amorphous In-Ga oxide (In:Ga = 1:1), O atom (bonded to 2 In and 1 Ga; 1.80 Å from the defect) at interstitial H (charge +1; as a hydroxyl; nearest metals In at 2.7 Å, In at 2.7 Å, In at 2.8 Å, Ga at 3.0 Å and Ga at 3.4 Å) by r²SCAN (remark: such values missed their lab check; a learned potential made the glass) -> ¹⁷O quadrupolar coupling constant C_Q 3.25 MHz, quadrupolar asymmetry 0.70
amorphous In-Zn oxide (In:Zn = 2:1), O atom (bonded to 2 In and 1 Zn; 3.56 Å from the defect) at interstitial H (charge +1; as a hydroxyl; nearest metals In at 2.5 Å, In at 2.6 Å, Zn at 2.7 Å, In at 2.8 Å and Zn at 2.9 Å) by HSE06 on r2SCAN geometries (remark: such values missed their lab check; a learned potential made the glass) -> ¹⁷O quadrupolar coupling constant C_Q 3.87 MHz
amorphous In-Zn mixed oxide with a molar In-to-Zn ratio of 1:5, O atom (bonded to 2 In and 2 Zn; 3.26 Å from the defect) at interstitial H (charge -1; as a hydroxyl; nearest metals Zn at 2.4 Å, Zn at 2.6 Å, Zn at 2.7 Å, Zn at 2.9 Å and Zn at 3.0 Å) by r²SCAN (remark: such values missed their lab check; a learned potential made the glass; it may ionize in a larger cell; metals trap two of the electrons, and in HSE06 such forms are almost never as stable as charge +1) -> ¹⁷O quadrupolar coupling constant C_Q 2.50 MHz, quadrupolar asymmetry 0.61
amorphous phase of In-Ga-Zn-O with 1:2:1 cation stoichiometry, O atom (bonded to 1 In, 2 Ga and 1 Zn; 3.53 Å from the defect) at an O vacancy (charge +2; the missing O was bonded to 2 Ga and 1 Zn; nearest metals Ga at 1.9 Å, Zn at 2.3 Å, Ga at 2.6 Å, Zn at 3.2 Å and Zn at 3.2 Å) by r²SCAN (remark: such values missed their lab check; a learned potential made the glass) -> ¹⁷O quadrupolar coupling constant C_Q 3.66 MHz, quadrupolar asymmetry 0.30
amorphous In-Ga-Zn oxide (In:Ga:Zn = 2:1:2), O atom (bonded to 1 In and 3 Zn; 3.34 Å from the defect) at interstitial H (charge +1; as a hydroxyl; nearest metals Zn at 2.5 Å, Zn at 2.6 Å, In at 2.8 Å, In at 2.8 Å and In at 3.2 Å) by LAK on r2SCAN geometries (remark: such values missed their lab check; a learned potential made the glass; includes a lasting rearrangement of the glass) -> ¹⁷O quadrupolar coupling constant C_Q -2.72 MHz
amorphous In-Zn oxide (In:Zn = 1:1), O atom (bonded to 2 In and 2 Zn; 2.98 Å from the defect) at interstitial H (charge -1; as H on metal; nearest metals In at 1.8 Å, In at 1.9 Å, Zn at 2.9 Å, Zn at 3.0 Å and Zn at 3.2 Å) by HSE06 on r2SCAN geometries (remark: such values missed their lab check; a learned potential made the glass; usually not the lowest form at this charge) -> ¹⁷O quadrupolar coupling constant C_Q 3.63 MHz
amorphous phase of In-Ga-Zn-O with 1:4:1 cation stoichiometry, O atom (bonded to 3 Ga; to 4 Ga without the defect; 3.60 Å from the defect) at interstitial H (charge -1; as a hydroxyl; nearest metals Ga at 2.5 Å, Zn at 2.5 Å, Ga at 2.5 Å, Ga at 2.5 Å and Ga at 2.7 Å) by HSE06 on r2SCAN geometries (remark: such values missed their lab check; a learned potential made the glass; metals trap two of the electrons, and in HSE06 such forms are almost never as stable as charge +1; includes a lasting rearrangement of the glass; the sign means little, as η is near 1) -> ¹⁷O quadrupolar coupling constant C_Q -4.56 MHz
amorphous phase of In-Ga-Zn-O with 1:3:2 cation stoichiometry, O atom (bonded to 1 Ga and 2 Zn; to 1 Ga and 3 Zn without the defect; 3.69 Å from the defect) at interstitial H (charge +1; as a hydroxyl; nearest metals Ga at 2.4 Å, In at 2.6 Å, Ga at 2.7 Å, Zn at 2.9 Å and Ga at 3.2 Å) by r²SCAN (remark: such values missed their lab check; a learned potential made the glass) -> ¹⁷O quadrupolar coupling constant C_Q 4.09 MHz, quadrupolar asymmetry 0.27
amorphous phase of In-Ga-Zn-O with 3:2:1 cation stoichiometry, O atom (bonded to 1 Ga and 2 Zn; 3.31 Å from the defect) at an O vacancy holding one H (charge +1; as H on metal; the missing O was bonded to 2 In, 1 Ga and 1 Zn; nearest metals In at 2.0 Å, In at 2.1 Å, Ga at 2.7 Å, Zn at 2.9 Å and Zn at 3.0 Å) by r²SCAN (remark: such values missed their lab check; a learned potential made the glass) -> ¹⁷O quadrupolar coupling constant C_Q 5.11 MHz, quadrupolar asymmetry 0.49
amorphous Ga-Zn mixed oxide with a molar Ga-to-Zn ratio of 2:1, O atom (bonded to 2 Ga and 1 Zn; 2.87 Å from the defect) at interstitial H (charge +1; as a hydroxyl; nearest metals Ga at 2.4 Å, Zn at 2.5 Å, Zn at 2.6 Å, Ga at 2.8 Å and Ga at 3.1 Å) by LAK on r2SCAN geometries (remark: such values missed their lab check; a learned potential made the glass) -> ¹⁷O quadrupolar coupling constant C_Q 4.86 MHz
non-crystalline Ga₂O₃, O atom (bonded to 3 Ga at 1.83 to 1.89 Å) (the 3rd highest in coupling of 3 such), non-defective cell, melt-quench realization 6 by LAK on r2SCAN geometries (remark: such values missed their lab check; a learned potential made the glass) -> ¹⁷O quadrupolar coupling constant C_Q 5.52 MHz
amorphous In-Ga-Zn oxide (In:Ga:Zn = 1:1:2), O atom (bonded to 1 In, 1 Ga and 1 Zn; 3.90 Å from the defect) at an O vacancy (charge +2; the missing O was bonded to 1 In and 2 Zn; nearest metals Zn at 2.0 Å, Zn at 2.4 Å, In at 2.7 Å, Ga at 3.1 Å and Ga at 3.5 Å) by HSE06 on r2SCAN geometries (remark: such values missed their lab check; a learned potential made the glass) -> ¹⁷O quadrupolar coupling constant C_Q 5.93 MHz